{"formula": "rhombohedral ordered Ga0.5Al0.5F3", "sg": "R-3, #148", "case": "interstitial H", "xc": "r2SCAN with HSE06 band edges", "zero-phonon line energy E_ZPL for capture of a hole by the defect with charge -1 [eV]": 6.55, "Franck-Condon shift dFC for capture of a hole by a center of charge -1 [eV]": 3.00, "average phonon energy ⟨ħω⟩ for hole trapping at a defect of charge -1 [meV]": 74, "lower bound on the electron–phonon coupling strength (Huang–Rhys S) for hole capture at defect charge -1": 40.4, "classical barrier for nonradiative hole capture in charge state -1 [eV]": 1.05, "peak emission energy Eem for hole capture at charge -1 (if radiative) [eV]": 3.54}